{"formula": "TiSnS4", "sg": "C2/m", "xc": "r2SCAN+rVV10", "450 nm reflectance [%]": 26, "550 nm reflectance [%]": 35, "633 nm reflectance [%]": 35, "650 nm reflectance [%]": 34}
{"formula": "B2 uranium arsenide", "xc": "DFT (r2SCAN)", "450 nm reflectance [%]": 46, "550 nm reflectance [%]": 47, "633 nm reflectance [%]": 53, "650 nm reflectance [%]": 53}